Calculated properties

With DFT-r2SCAN, we obtain for monoclinic lithium vanadium nitride LiVN$_{2}$ [Cc] a magnetic moment of 0.00 Bohr magnetons per atom. With DFT-r2SCAN, we obtain for Zr2Cu5 [R-3m] a crystallographic density D$_{x}$ of 7.90 g/cc, a cohesive energy per atom of 4.50 eV per atom and a N(E$_{F}$) of 1.063 per eV per atom. With DFT-r2SCAN, we obtain for YGa3 [Pm-3m] an atomic volume of 19.1 A^3/atom. Calculations on cubic Zr-Rh-Bi compound ZrRhBi [F$\bar{4}$3m] with mBJ yield a calculated TB-mBJ direct–fundamental bandgap difference ΔE$_{g}$ of 0.55 eV.